compound; space group; theory; remark; computed E_g [eV]; experiment
DyCuOSe; P4/nmm; DFT-r2SCAN; 4f levels left out; 1.70; -
Na4Ti4SnO12; P3; DFT-HSE06; -; 4.31; -
K3NaAu2P2; Pm; DFT-HSE06; -; 1.30; -
InNbF6; P4_2/mcm; r2SCAN+rVV10; -; 2.69; -
Na3SbO3; I-43m; DD-r2SCANH with spin-orbit coupling; -; 5.30; -
Zn3In2O6; R3m; evGW0; -; 2.81; Zn3In2O6 (lamellar, wurtzite-type ZnO slabs interspersed with InO3 lamella, R-3m): band gap 2.6 eV
Li4(I2)(TeO3)2; P21/c; DFT-HSE06; -; 1.56; -
K2Ge2Si2O7; P-3m1; DFT-HSE06; -; 4.46; -